Simulation summary

crystal, system, method, remark, result
amorphous SiO₂ surface with OH at an areal density of 4.1 nm⁻², "N atom (in C6H6N; bonded to H and C, and to Si of the surface) of the adsorbed product of the step OH* + aniline → NHPh* + H2O, coverage 0.69 per nm²", r²SCAN ΔSCF on r²SCAN+rVV10 geometries, "not checked against measurements; one small patch, and a learned potential made the glass; the surface is metastable, as it has a lower form; the product may have lower forms", N 1s BE shift (ref. N bonded to 2 H and C in PhNH2 gas) -0.69 eV; initial-state part of the N 1s shift (relative to N bonded to 2 H and C in gaseous aniline) 0.44 eV; final-state (screening) part of the N 1s shift (relative to N bonded to 2 H and C in gaseous aniline) -1.13 eV
free-standing (111) slab of polar orthorhombic (Pca21) HfO₂ with 5 cation layers, "polar axis c, with 3 NH3 taken up on each face per 45 Å² cell", one-shot HSE06 on r²SCAN+rVV10 orbitals and geometries, not checked against measurements; sensitive to the arrangement of H; the k-mesh can miss a band edge, ionization potential (IP) on the positive-polarization side 3.55 eV; E_vac − E_VBM at the negative polar surface 5.14 eV
glassy InGaZnO₄, -, DD-PBE0 on r²SCAN+rVV10 cells, a learned potential made the glass, calculated band gap measured between the tail-state edges 3.38 eV
"SiMe3(OH) adsorbed on Ru(0001), with a full layer of H in fcc hollows", "coverage 0.99 per nm², intact", rev-vdW-DF2, not checked against measurements, E_ads (negative for stable adsorption) -0.37 eV
clean β-Si₃N₄(0001) slab, "C atom (bonded to H and 2 C, and to N of the surface; C-C 1.46 to 1.57 Å, C-surface N 1.54 Å) of intact adsorbed aniline, coverage 0.67 per nm²", r²SCAN ΔSCF on r²SCAN+rVV10 geometries, "not checked against measurements; the surface is metastable, as it has a lower form", "core-level C 1s binding-energy shift (relative to C bonded to H and 2 C in gaseous aniline, 1.39 and 1.40 Å from its heavy neighbours) 2.22 eV; initial-state part of the C 1s shift (relative to C bonded to H and 2 C in gaseous aniline, 1.39 and 1.40 Å from its heavy neighbours) 3.31 eV; final-state (screening) part of the C 1s shift (relative to C bonded to H and 2 C in gaseous aniline, 1.39 and 1.40 Å from its heavy neighbours) -1.09 eV"
TiN(100) (bare) versus OH-terminated a-HfO₂ at 6.7 per nm², "initial uptake of tetrakis(dimethylamido)hafnium after the inhibitor bis(dimethylamino)dimethylsilane (100 Pa; a layer with a one-molecule gap in each cell wherever it stays), precursor at 10 Pa", transition-state theory on optB88-vdW//r²SCAN+rVV10 (no better than guessing on published processes), "r2SCAN+rVV10 missed its lab check on sticking probabilities; first steps on ideal surfaces, not a film's selectivity; one patch of a glass that a learned potential made; this approach missed its lab check on selectivity; uptake on HfO2 may be too high; uptake on TiN(100) may be too high", log10 of the uptake rate on TiN(100) over that on HfO₂ at 150 °C 0.0; log10 of the uptake rate on TiN(100) over that on HfO₂ at 250 °C 0.0; log10 of the uptake rate on TiN(100) over that on HfO₂ at 350 °C 0.0
gas-phase protolysis MoO2Cl2 + CH3CH(CH3)OH → MoO2(CH3CH(CH3)O)Cl + HCl, -, transition-state theory with Eckart tunneling on ωB97M-V//ωB97X-D3(BJ), this method missed its lab check on rates, decadic logarithm of the fraction of reactive collisions in the infinite-pressure limit at 100 °C -8.7; decadic logarithm of the fraction of reactive collisions in the infinite-pressure limit at 200 °C -8.2; decadic logarithm of the fraction of reactive collisions in the infinite-pressure limit at 300 °C -7.9; decadic logarithm of the fraction of reactive collisions in the infinite-pressure limit at 400 °C -7.6
surface step SiH₂OC(CH₃)(CHC(CH₃)(O))* → SiHOC(CH₃)(CHC(CH₃)(O))* + H* on the Ir(211) surface, -, harmonic transition-state theory on rev-vdW-DF2, this method missed its lab check on barriers; a pose with a barely broken bond is lower; the saddle is mainly another motion than the bond's breaking, log10(kf/s⁻¹) at 200 °C 10.4; log10(kf/s⁻¹) at 300 °C 10.7; log10(kf/s⁻¹) at 400 °C 11.0
reaction Al(CH3CH(CH2)CH3)* → Al* + CH3CH(CH2)CH3* on Al/Sc-terminated Al3Sc(111) precovered with 13.8 Al per nm², 1.16 nm² cell, r²SCAN+rVV10//rev-vdW-DF2, the same calculation in rev-vdW-DF2 missed its lab check on clean surfaces' barriers, "intrinsic activation energy of the surface step, from the adsorbed reactant 1.03 eV; activation energy of the reverse reaction from the separately adsorbed products 0.56 eV; transition-state energy relative to that on the clean surface, both referenced to the gas phase 0.08 eV"
reaction MoF₆* + B* → MoF₅* + BF* on the Mo(111) surface, -, harmonic transition-state theory on optB88-vdW//rev-vdW-DF2, "the same calculation in rev-vdW-DF2 missed its lab check on barriers; the path may rise further; only an estimate, as no saddle converged", "log10 of the forward rate constant in s⁻¹ at 200 °C, per site at unit coverages 6.4; log10 of the forward rate constant in s⁻¹ at 300 °C, per site at unit coverages 7.2; log10 of the forward rate constant in s⁻¹ at 400 °C, per site at unit coverages 7.7; base-10 logarithm of the per-site reverse rate constant in s⁻¹ at 300 °C and unit coverages -8.7"
Si, "(Ga_Si + Cᵢ) complex, net spin 0 μB at charge +1 and 1 μB at charge 0, in a metastable form at charge +1", HSE06, one charge would lose its carrier to a band; such values missed their lab check, "Franck–Condon shift dFC in charge state +1, from the geometry of charge state 0 0.05 eV; HR factor, q = +1, starting at the q = 0 geometry 2.2; effective harmonic phonon energy of the q = +1 potential energy curve in the +1/0 configuration coordinate diagram 24 meV; Franck–Condon shift dFC in charge state 0, from the geometry of charge state +1 0.06 eV; HR factor, q = 0, starting at the q = +1 geometry 2.3; effective harmonic phonon energy of the q = 0 potential energy curve in the +1/0 configuration coordinate diagram 25 meV"
gaseous BBr2(SH), name: dibromo(sulfanyl)borane, ωB97X-D3(BJ), -, Hirshfeld charge on B 0.07 e; Hirshfeld charge on each Br atom -0.04 e; hydrosulphide ligand charge (Hirshfeld) 0.03 e